When an In atom (bonded to 5 O at 2.01 to 2.27 Å) in amorphous InGaZnO4 of low density (5.53 g/cm³) (defect-free, quenched sample 5) is calculated with r2SCAN with semicore states (remark: such values missed their lab check, which had only other elements; a learned potential made the glass), the nuclear quadrupole interaction constant C_Q(¹¹⁵In) is -263 MHz.